With r2SCAN meta-GGA, we obtain for the (Ir_Zn + Zn_Ir) defect complex in γ-brass Ir2Zn11 (charge: 0) an energy to exchange two nearby atoms of 0.19 eV.
With r2SCAN meta-GGA, we obtain for the (Mg_Sr + Sr_Mg) defect complex in SrMg(SO4)2 in R-3, No. 148 (charge: 0) an energy to exchange two nearby atoms of 2.17 eV.